According to rev-vdW-DF2, the transition state for diffusion of Cl into the Ru(0001) surface (1.7 Cl atoms/nm², between its most stable site on the surface and that 2.15 to 4.3 Å deep) (remark: the saddle leads to a state with a displaced host atom) has a height h of Cl above the top atoms of the bare surface of -3.08 Å, a closest chlorine–ruthenium contact distance of 2.10 Å and a net charge on chlorine (Bader partitioning) of -0.46 e.